SrNbO3 (1 0 0) surface [No. 140], thickness t = 8.5 Å | PBEsol+DMFT | largest screened d-shell local moment in the paramagnetic phase: 0.434 μ_B | maximum instantaneous local moment of a d shell: 1.508 μ_B | quasiparticle mass enhancement: 1.546
wurtzite-derived Mg2PN3, Ga dopant on a P site, substituted fraction x = 1/6 | mBEEF | net spin magnetization integrated over the cell: 2 μ_B | maximum local spin moment: 0.369 μ_B